* Zn4OS3 (P-43m): r²SCAN (remark: signs depend on the cell's orientation) Pockels coefficient r41 -0.07 pm/V
* wurtzite beryllium telluride: r²SCAN (remark: signs depend on the cell's orientation) Pockels coefficient r33 -0.27 pm/V, Pockels coefficient r13 -0.07 pm/V, Pockels coefficient r51 -0.07 pm/V
* low-cristobalite AlPO4 (C2221): r²SCAN (remark: signs depend on the cell's orientation) Pockels coefficient r41 -0.30 pm/V, Pockels coefficient r52 -0.20 pm/V, Pockels coefficient r63 -0.04 pm/V
* 8H-silicon carbide: r²SCAN (remark: signs depend on the cell's orientation) Pockels coefficient r33 -0.39 pm/V
* CaInAlF6 (P312): r²SCAN (remark: signs depend on the cell's orientation) Pockels coefficient r22 -0.43 pm/V, Pockels coefficient r41 0.33 pm/V
* Al4CON2 (I-42m): r²SCAN (remark: signs depend on the cell's orientation) Pockels coefficient r41 -0.64 pm/V, Pockels coefficient r63 -0.62 pm/V
* Cu2Al2Se3S (C2): r²SCAN (remark: signs depend on the cell's orientation) Pockels coefficient r43 -0.41 pm/V, Pockels coefficient r41 -0.39 pm/V, Pockels coefficient r12 0.36 pm/V, Pockels coefficient r32 -0.34 pm/V
* MgAl2SiN4 (I-42m): r²SCAN (remark: signs depend on the cell's orientation) Pockels coefficient r63 -0.80 pm/V, Pockels coefficient r41 -0.58 pm/V
* Mg2Si5N8 (Cc): r²SCAN (remark: signs depend on the cell's orientation) Pockels coefficient r23 0.04 pm/V, Pockels coefficient r31 -0.02 pm/V, Pockels coefficient r42 0.01 pm/V
* CaAlSiN3 (CASN) (P21): r²SCAN (remark: signs depend on the cell's orientation) Pockels coefficient r12 0.36 pm/V, Pockels coefficient r61 0.24 pm/V
* Zn2GeSiN4 (P21): r²SCAN (remark: signs depend on the cell's orientation) Pockels coefficient r52 -0.06 pm/V, Pockels coefficient r32 -0.06 pm/V
* CaAlAsO (P63mc): r²SCAN (remark: signs depend on the cell's orientation) Pockels coefficient r33 -0.05 pm/V
* alpha-strontium aluminate: r²SCAN (remark: signs depend on the cell's orientation) Pockels coefficient r43 0.16 pm/V
* IrSbS (Pca21): r²SCAN (remark: signs depend on the cell's orientation) Pockels coefficient r33 0.09 pm/V
* Mg5Te4Se (P3m1): r²SCAN and r²SCAN+rVV10 (remark: signs depend on the cell's orientation) Pockels coefficient r33 -0.16 pm/V
* Mg2ZnSeS2 (Cmc21): r²SCAN (remark: signs depend on the cell's orientation) Pockels coefficient r33 -0.18 pm/V
* GaSiAsSe (P3m1): r²SCAN and r²SCAN+rVV10 (remark: signs depend on the cell's orientation) Pockels coefficient r33 0.09 pm/V
* Al5O3N3 (Pmm2): r²SCAN (remark: signs depend on the cell's orientation) Pockels coefficient r13 0.81 pm/V, Pockels coefficient r23 -0.66 pm/V, Pockels coefficient r51 0.59 pm/V, Pockels coefficient r42 -0.58 pm/V, Pockels coefficient r33 -0.39 pm/V
* GaAl3N4 (Cm): r²SCAN (remark: signs depend on the cell's orientation) Pockels coefficient r33 -0.40 pm/V, Pockels coefficient r62 -0.39 pm/V
* ScAl3N4 (Cm): r²SCAN (remark: signs depend on the cell's orientation) Pockels coefficient r13 0.31 pm/V, Pockels coefficient r51 0.29 pm/V, Pockels coefficient r62 0.26 pm/V, Pockels coefficient r21 0.21 pm/V